Calculated properties

r²SCAN run on Cu2ZnSiS2Se2 (P1) finished: lattice constant a = 5.362 Å, lattice constant b = 5.372 Å, lattice constant c = 6.574 Å, density = 4.730 g/cm³, mean distance to the nearest neighbour = 2.247 Å, mean distance from Zn to its 4 nearest neighbours = 2.418 Å
r²SCAN run on monoclinic Co3C2Se2O10 (C2/m, no. 12), Fe at the Co position (site 1 of 2), 1-in-6 replacement finished: lattice constant a = 9.174 Å, lattice constant b = 6.460 Å, lattice constant c = 7.800 Å, mean distance from the doped site to its 6 nearest neighbours = 2.126 Å, change in volume per atom = 0.362 %
r²SCAN run on KTlTeSe4 (Cm) finished: lattice constant a = 10.67 Å, lattice constant b = 8.527 Å, lattice constant c = 5.204 Å
HSE run on orthorhombic Mg2LaTaN4 (Pmn21, no. 31), As at the N position (site 1 of 3), 1-in-16 replacement finished: lattice constant a = 7.309 Å, lattice constant b = 6.181 Å, lattice constant c = 5.563 Å, mean distance from the doped site to its 3 nearest neighbours = 2.516 Å, change in volume per atom = 5.055 %